First-principles data

formula & space group & method & abs. cross section per particle volume (small sphere in water, 400–700 nm) [μm²/μm³] & abs. cross section per particle volume (small sphere in water, 700–1350 nm) [μm²/μm³] \\
\hline
cubic SrMn7O12 & - & r2SCAN+U & 12 & 18 \\
tetragonal CaScBi & I4/mmm & r2SCAN+rVV10 & 9.0 & 6.3 \\
tetragonal Y2Pd3AgSi4 & P-4m2 & r²SCAN & 21 & 7.3 \\
LaRh5Si2 & Immm & r²SCAN & 14 & 4.4 \\